Q: What does r2SCAN meta-GGA give for Mn3CrCo4Ge4 in C2/m?
A: The Mn–neighbour distance averaged over the 14 closest atoms is 2.694 Å and the Cr–neighbour distance averaged over the 14 closest atoms is 2.697 Å.